Calculated properties

r²SCAN+rVV10 gives an O vacancy near the interface between amorphous Al2O3 and monolayer WSe2, Al2O3 on top (4.9 Å into the amorphous Al2O3 from interface 2, at a site bonded to 3 Al) (remark: one site in one model; one charge is only metastable; not converged with the cell's size; a lower structure may be missing; the same calculation in HSE06 missed its lab check) a (+2/+1) charge transition level above the VBM of monolayer WSe2 of 1.54 eV. TASK predicts that a vacancy on a W site near the interface of amorphous HfO2 on monolayer WSe2 (3.2 Å into the monolayer WSe2 from interface 2, at a site bonded to 6 Se) (remark: one site in one model; the carrier is trapped on other atoms nearby; a broken-symmetry spin state; the same calculation in HSE06 missed its lab check) has a (-1/-2) charge transition level above the VBM of monolayer WSe2 of 0.77 eV.